Simulation summary

1. ordered Mg0.5Hg0.25Cd0.25Se in I-42m: r2SCAN+rVV10 nearest neighbours (Mg–Se) 2.56 Å, nearest neighbours (Cd–Se) 2.64 Å, nearest neighbours (Hg–Se) 2.67 Å
2. Ba4HfN4 in P-1: r2SCAN nearest neighbours (Hf–N) 2.06 Å, nearest neighbours (Ba–N) 2.64 Å
3. S3TiV in P2_1/m: r2SCAN nearest neighbours (V–S) 2.28 Å, nearest neighbours (Ti–S) 2.40 Å
4. InNi2Zn in Fm-3m: r2SCAN nearest neighbours (Ni–In) 2.59 Å, nearest neighbours (Ni–Zn) 2.59 Å
5. IrMg2O6Zn in R3: r2SCAN nearest neighbours (Ir–O) 1.91 Å, nearest neighbours (Zn–O) 1.97 Å, nearest neighbours (Mg–O) 2.01 Å
6. Al2Co6Hf3 in Im-3m: r2SCAN nearest neighbours (Co–Al) 2.40 Å, nearest neighbours (Hf–Co) 2.63 Å
7. As2Ba6Cl3P in C2/m: r2SCAN+rVV10 nearest neighbours (Ba–P) 3.17 Å, nearest neighbours (Ba–As) 3.22 Å, nearest neighbours (Ba–Cl) 3.36 Å
8. BiNbO6Sr2 in P4mm: r2SCAN nearest neighbours (Nb–O) 1.84 Å, nearest neighbours (Bi–O) 2.16 Å, nearest neighbours (Sr–O) 2.54 Å